Calculated properties

Compound & System & Functional & Remark & Result \\
\hline
gas-phase reaction Hf(CH3O)(MeCp)2(CH3) + Si(NH2)4 → Hf(CH3O)(MeCp)(CH3)(NH2) + Si(NH2)3(cyclo[C(CH3)CHCHCHCH]) & second reactant: a molecular model of an amino group; surface modeled: silicon nitride & r²SCAN-D4//ωB97X-D3(BJ) & not checked against measurements; the saddle lies below the separated products; another of the model's groups binds in the highest saddle, which may lie too low & enthalpy of activation at 298 K (singlet pathway, from separated reactants) 115.4 kJ/mol \\
insertion channel of the gas-phase GeH2 + SiHCl3 reaction leading to GeH3SiCl3 & - & PBE0-D3(BJ)//ωB97X-D3(BJ) & the same calculation in ωB97M-V missed its lab check on activation energies; a lower saddle may exist & enthalpy of activation at 298 K (singlet pathway, from separated reactants) -31.6 kJ/mol \\
the gas-phase ligand exchange WOF4 + SiH2I2 → WOF3I + SiH2FI & - & r²SCAN-D4//ωB97X-D3(BJ) & not checked against measurements & enthalpy of activation at 298 K (singlet pathway, from separated reactants) 51.8 kJ/mol \\
the gas-phase reaction MoOCl4 + Si(OCH3)(OSiH3)3 → Mo(OSi(OSiH3)3)(CH3O)Cl4 & second reactant: a molecular model of a methoxy group; surface modeled: silica & PBE0-D3(BJ)//ωB97X-D3(BJ) (ωB97X-V for some structures) & not checked against measurements & enthalpy of activation at 298 K (singlet pathway, from separated reactants) 52.8 kJ/mol \\
vapor-phase HF addition to MoO2Cl2 producing MoO(OH)Cl2F & - & ωB97M-V//ωB97X-D3(BJ) & not checked against measurements & enthalpy of activation at 298 K (singlet pathway, from separated reactants) 56.4 kJ/mol \\
the gas-phase protolysis NiCl2 + HBr → NiBrCl + HCl & - & ωB97M-V//ωB97X-D3(BJ) & this method missed its lab check on activation energies; the saddle lies below the separated products & ΔH‡ (298 K, triplet path, vs. separated reactants) -23.2 kJ/mol \\
the gas-phase ligand exchange Hf(N(CH3)2)4 + SiH(CH3)3 → HfH(N(CH3)2)3 + Si(CH3)3(N(CH3)2) & - & r²SCAN-D4//ωB97X-D3(BJ) & not checked against measurements & enthalpy of activation at 298 K (singlet pathway, from separated reactants) 44.7 kJ/mol \\
gas-phase abstraction pathway from Nb(CH3)3Cl2 + OH to Nb(CH2)(CH3)2Cl2 + H2O & - & ωB97M-V//ωB97X-D3(BJ) & this method missed its lab check on activation energies & 298 K activation enthalpy for the doublet channel measured from the separated-reactant asymptote -4.8 kJ/mol \\
the gas-phase oxidative addition Mo(CH2CHCHCH2)2 + NH3 → MoH(CH2CHCHCH2)2(NH2) & - & ωB97M-V//ωB97X-D3(BJ) & this method missed its lab check on activation energies & ΔH‡ (298 K, triplet path, vs. separated reactants) 74.5 kJ/mol \\
gas-phase conversion of Al(C2H5)F2 to AlF3 via protonolysis by HF with release of C2H6 & - & PW6B95-D3(BJ)//ωB97X-D3(BJ) & the same calculation in ωB97M-V missed its lab check on activation energies & enthalpy of activation at 298 K (singlet pathway, from separated reactants) -22.3 kJ/mol \\
ligand-exchange pathway from WH2F4 + SiH4 to WH3F3 + SiH3F in the gas phase & - & ωB97M-V//ωB97X-D3(BJ) & not checked against measurements; a structure keeps a stray imaginary mode & enthalpy of activation at 298 K (singlet pathway, from separated reactants) 12.0 kJ/mol \\
homogeneous gas-phase silylation step MoOF4 + SiHCl3 → MoO(SiCl3)F3 + HF & - & PBE0-D3(BJ)//ωB97X-D3(BJ) (ωB97X-V for some structures) & not checked against measurements & enthalpy of activation at 298 K (singlet pathway, from separated reactants) 183.2 kJ/mol \\
the gas-phase protolysis SiH2ClF + HF → SiH2F2 + HCl & - & PBE0-D3(BJ)//ωB97X-D3(BJ) & the same calculation in ωB97M-V missed its lab check on activation energies & enthalpy of activation at 298 K (singlet pathway, from separated reactants) 85.8 kJ/mol \\
the gas-phase protolysis Al(CH3CH(CH3)O)(CH3O)(CH3) + CH3OH → Al(CH3CH(CH3)O)(CH3O)2 + CH4 & - & PBE0-D3(BJ)//ωB97X-D3(BJ) & the same calculation in ωB97M-V missed its lab check on activation energies & enthalpy of activation at 298 K (singlet pathway, from separated reactants) -20.0 kJ/mol \\
gas-phase abstraction Ir(acac)3 + CH3 → Ir(CH3C(O)CHC(CH2)O)(acac)2 + CH4 & acac: acetylacetonate & PBE0-D3(BJ)//ωB97X-D3(BJ) & the same calculation in ωB97M-V missed its lab check on activation energies & 298 K activation enthalpy for the doublet channel measured from the separated-reactant asymptote 21.4 kJ/mol \\
ligand-exchange pathway from WOF4 + GeH4 to WH(O)F3 + GeH3F in the gas phase & - & ωB97M-V//ωB97X-D3(BJ) & not checked against measurements & enthalpy of activation at 298 K (singlet pathway, from separated reactants) 103.0 kJ/mol \\
gas-phase conversion of TiCl4 to Ti(CH3CH2O)Cl3 via protonolysis by CH3CH2OH with release of HCl & - & PW6B95-D3(BJ)//ωB97X-D3(BJ) & the same calculation in ωB97M-V missed its lab check on activation energies & enthalpy of activation at 298 K (singlet pathway, from separated reactants) 15.6 kJ/mol \\
gas-phase conversion of Ti(NH2)2I2 to Ti(NH2)3I via protonolysis by NH3 with release of HI & - & ωB97M-V//ωB97X-D3(BJ) & this method missed its lab check on activation energies; the saddle lies below the separated products & enthalpy of activation at 298 K (singlet pathway, from separated reactants) 45.1 kJ/mol \\
gas-phase reaction HfCl4 + Si(OH)3(Si(OH)3) → Hf(Si(OH)3)Cl3 + SiCl(OH)3 & second reactant: a molecular model of an oxygen vacancy, which is an Si-Si bond; surface modeled: silica & r²SCAN-D4//ωB97X-D3(BJ) & not checked against measurements; the saddle lies below the separated products; another of the model's groups binds in the highest saddle, which may lie too low; a lower saddle may exist & enthalpy of activation at 298 K (singlet pathway, from separated reactants) 58.5 kJ/mol \\
gas-phase conversion of WO2Cl2 to WO2(PH2)Cl via protonolysis by PH3 with release of HCl & - & r²SCAN-D4//ωB97X-D3(BJ) & the same calculation in ωB97M-V missed its lab check on activation energies & enthalpy of activation at 298 K (singlet pathway, from separated reactants) 104.5 kJ/mol \\
gas-phase conversion of WOCl3F to WOCl4 via protonolysis by HCl with release of HF & - & ωB97M-V//ωB97X-D3(BJ) & this method missed its lab check on activation energies & enthalpy of activation at 298 K (singlet pathway, from separated reactants) 45.7 kJ/mol \\
the gas-phase protolysis GaF3 + PH3 → Ga(PH2)F2 + HF & - & PW6B95-D3(BJ)//ωB97X-D3(BJ) & the same calculation in ωB97M-V missed its lab check on activation energies & enthalpy of activation at 298 K (singlet pathway, from separated reactants) 34.2 kJ/mol \\
gas-phase conversion of Si(CH3)2(NH2)2 to Si(CH3)(NH2)3 via protonolysis by NH3 with release of CH4 & - & PBE0-D3(BJ)//ωB97X-D3(BJ) & the same calculation in ωB97M-V missed its lab check on activation energies & enthalpy of activation at 298 K (singlet pathway, from separated reactants) 163.6 kJ/mol \\
gas-phase abstraction by H from Ta(N(CH3)2)5, giving Ta(CH3NCH2)(N(CH3)2)4 + H2 & - & PBE0-D3(BJ)//ωB97X-D3(BJ) & the same calculation in ωB97M-V missed its lab check on activation energies & 298 K activation enthalpy for the doublet channel measured from the separated-reactant asymptote -5.4 kJ/mol \\
gas-phase reaction of MoF5 with (CH3)3CNH2 to form Mo((CH3)3CNH)F4 by proton transfer and HF elimination & - & r²SCAN-D4//ωB97X-D3(BJ) & the same calculation in ωB97M-V missed its lab check on activation energies & 298 K activation enthalpy for the doublet channel measured from the separated-reactant asymptote -21.9 kJ/mol \\
gas-phase ligand exchange Cu(P(CH3)3)(acac) + BH3 → CuH(P(CH3)3) + BH2OC(CH3)(CHC(CH3)(O)) & acac: acetylacetonate & PBE0-D3(BJ)//ωB97X-D3(BJ) & not checked against measurements & enthalpy of activation at 298 K (singlet pathway, from separated reactants) 12.4 kJ/mol \\
gas-phase conversion of IrCl(CO)3 to Ir(OOH)(CO)3 via protonolysis by H2O2 with release of HCl & - & PW6B95-D3(BJ)//ωB97X-D3(BJ) & the same calculation in ωB97M-V missed its lab check on activation energies; the saddle lies below the separated products & enthalpy of activation at 298 K (singlet pathway, from separated reactants) 57.9 kJ/mol \\
the gas-phase abstraction Cu(P(CH3)3)(acac) + OH → Cu(P(CH2)(CH3)2)(acac) + H2O & acac: acetylacetonate & PBE0-D3(BJ)//ωB97X-D3(BJ) & the same calculation in ωB97M-V missed its lab check on activation energies; the saddle lies below the separated products & 298 K activation enthalpy for the doublet channel measured from the separated-reactant asymptote -80.0 kJ/mol \\
the gas-phase protolysis MnCp2 + HCOOH → Mn(HCOO)Cp + CpH & - & r²SCAN-D4//ωB97X-D3(BJ) & the same calculation in ωB97M-V missed its lab check on activation energies; a ground state's spin is unsure & activation enthalpy at 298 K (from separated reactants, sextet path) -32.6 kJ/mol \\
gas-phase conversion of SiH2I2 to SiHI2NHC(CH3)3 via protonolysis by (CH3)3CNH2 with release of H2 & - & PBE0-D3(BJ)//ωB97X-D3(BJ) & the same calculation in ωB97M-V missed its lab check on activation energies & enthalpy of activation at 298 K (singlet pathway, from separated reactants) 115.9 kJ/mol \\
gas-phase conversion of Al(CH3)I2 to AlI3 via protonolysis by HI with release of CH4 & - & r²SCAN-D4//ωB97X-D3(BJ) & the same calculation in ωB97M-V missed its lab check on activation energies & enthalpy of activation at 298 K (singlet pathway, from separated reactants) 4.1 kJ/mol \\
gas-phase protolysis Rh(CH2CHCHCH2)Cp + HBr → Rh(CH2CHCHCH2)Br + CpH & - & PW6B95-D3(BJ)//ωB97X-D3(BJ) & the same calculation in ωB97M-V missed its lab check on activation energies; the saddle lies below the separated products & enthalpy of activation at 298 K (singlet pathway, from separated reactants) 74.3 kJ/mol \\